Simulation summary

Compound & Symmetry & System & Functional & Remark & Result \\
\hline
amorphous InGaO_x (In/Ga = 1/2) & - & O atom (bonded to 1 In and 2 Ga at 1.85 to 2.16 Å), defect-free, melt-quenched sample 5 & r2SCAN with semicore states & such values missed their lab check; a learned potential made the glass & ¹⁷O quadrupole coupling C_Q (eQV_zz/h) 5.55 MHz \\
Al₃Hf & I4/mmm & freestanding (001) thin film (t = 1.99 nm), D0₂₂ structure, 9 atomic layers, Al-terminated on both faces & RPBE on rescaled r2SCAN geometries & this method missed its lab check on elements' work functions & Φ 4.20 eV \\
hydroxylated α-Al2O3(0001), with 15.3 bridging OH per nm² & - & reaction O-H* + SiMeCl3 → O-SiMeCl2* + HCl (first ligand exchange), 1.37 nm² cell & HSE06-D3(BJ)//r2SCAN+rVV10 & not checked against measurements & initial-state adsorption energy ΔE_ads (negative if energetically favourable) -0.63 eV; E(separated products) − E(separated reactants) -0.46 eV; reaction energy ΔE at the best site sampled, with reactants and products at infinite separation -0.55 eV \\
reaction H₂O₂ + Hf(OH)(OSiH₃)₃ → Hf(OH)(OOH)(OSiH₃)₂ + SiH₃(OH) in aqueous solution & - & 1 M in pure H2O, no dissociation, no explicit solvent waters & DLPNO-CCSD(T)/CBS//B3LYP-D4 plus ωB97M-V/SMD solvation & checked against only a few measurements & Gibbs free energy of reaction at 25 °C 10.5 kJ/mol \\